First-principles data

Q: What does rMS-RPBEl give for chlorine on the iodine site in a sheet of Au2BrI (site fraction 1/9) (remark: doubtful)?
A: The CBM depth below vacuum is 2.8 eV.

Task: estimate the r2SCAN+rVV10 result for the (100) surface plane of Cd2Hg2ZnSe5 (cadmium mercury zinc selenide) [No. 119] (6.4-Å-thick slab).
Answer: CBM depth below vacuum 4.4 eV

Task: estimate the WC result for the (010) surface plane of ZnTiO3 (zinc titanium oxide) [No. 36] (13.7-Å-thick slab).
Answer: CBM depth below vacuum 3.5 eV

Task: estimate the vdW-DF3-opt1 result for a thin (100)-oriented layer of BaZrN2 (barium zirconium nitride) (≈10 Å thick, Ba → Ca substitution at the outermost Ba sites).
Answer: CBM depth below vacuum 2.1 eV